Calculated properties

* hydroxylated monoclinic ZrO2(001), with 7.5 bridging OH per nm², surface O atom (bonded to 2 Zr, and to Al of the adsorbate; 0.7 Å below the adsorbate-free surface's top heavy atom) beside the adsorbed product of the step O-H* + AlMe2(OiPr) → O-AlMe(OiPr)* + CH4, coverage 0.93 per nm²: PBEsol ΔSCF on r2SCAN+rVV10 geometries (remark: its lab check passed, but had no case like this; the product may have lower forms) O 1s core-level binding energy (CLBE, from the surface's pre-adsorption vacuum level, aligned to one measured peak) 535.02 eV, O 1s relative binding energy (substrate line set to zero) -0.11 eV
* cubic Sc₂O₃, point defect N_O, net spin 1 μB at charge 0 and 0 μB at charge -1: HISS + one-dimensional multiphonon theory with HSE06 coupling (remark: other routes probably dominate; such values missed their lab check badly, and real capture can be far faster) hole capture cross-section σp at 300 K via direct multiphonon emission, defect charge q = -1 before capture 3.2e-19 cm²
* gaseous La(OH)(OEt)2, name: diethoxo(hydroxo)lanthanum: ωB97X-D3(BJ) zero point energy (ZPE) 4.119 eV
* wurtzite-structure Al₀.₇₅Sc₀.₂₅N containing 4.17 at.% magnesium and 4.17 at.% zirconium relative to total cations, stress-free, one quasi-random Al32Sc12Zr2Mg2N48 cell, uniform polarization reversal through the layered hexagonal structure: DFT-r2SCAN (remark: not checked against measurements) switching barrier Eb 98.2 meV per formula unit, E_reversed − E_initial (dopants fixed in place) 11.7 meV per formula unit, switched charge density along c divided by two (Ps) 112.0 μC/cm²
* amorphous In-Ga-Zn oxide (In:Ga:Zn = 3:1:2), Zn atom (bonded to 4 O; 2.83 Å from the defect) at an O vacancy with one H 3.6 Å away (charge -1; as H on metal; the missing O was bonded to 3 In and 1 Ga; the metals nearest to the vacant site are Zn at 1.5 Å, Ga at 1.6 Å, In at 2.5 Å, Zn at 2.8 Å and Zn at 3.5 Å): DFT-r2SCAN (remark: not checked against measurements; a learned potential made the glass; it may ionize in a larger cell; metals trap two of the electrons, and in HSE06 such forms are almost never as stable as charge +1; without the cell's charged background, about 0.2 eV higher per unit of positive charge; with the core hole its sign may differ) initial-state Zn 1s core-level shift (CLS) from the mean Zn binding energy in the defect-free film 0.27 eV, initial-state Zn 1s core-level binding energy shift relative to the same atom in the defect-free structure 0.20 eV
* Si₀.₅Ge₀.₅(100), with OH on each dimer's Si and H on its Ge, on alternate sides of the row, band of the rock of CH3 bonded to N (the 3rd highest in wavenumber of 3 such; 6 modes per cell) at the reacting site after the step O-H* + Hf(NMe2)4 → O-Hf(NMe2)3* + HNMe2, 1.2 nm² cell: rev-vdW-DF2 (remark: one random arrangement of the alloy; the product may have lower forms) intensity-weighted harmonic frequency ΣI_iω_i/ΣI_i 1052 cm^-1
* Ge(100)-(2×1), with one H on each dimer atom, after replacing 0.8 H per nm² by Br, 1.28 nm² cell: r2SCAN+rVV10 (remark: from a provisional projection) ICOHP_avg,before of retained Ge–Ge back bonds for surface Ge that ends up bonded to 1 added Br -5.08 eV, avg. ICOHP (Ge–Ge back bonds, intact), after modification, surface Ge bound to 1 added Br -5.03 eV
* hafnon (HfSiO₄), B_Si–V_O, charge 0, spin 1/2, about Cs symmetry, nucleus: Hf with 7 O at 2.10 to 2.26 Å, with the most spin: DFT-HSE06 (remark: hardly checked against measurements for such a metal; the orbital term is left out, and may be large; the isotropic part lacks core polarization) A_iso(¹⁷⁷Hf) 173 MHz, ¹⁷⁷Hf dipolar HFC A_dip (A∥ = A_iso + 2A_dip) 14.1 MHz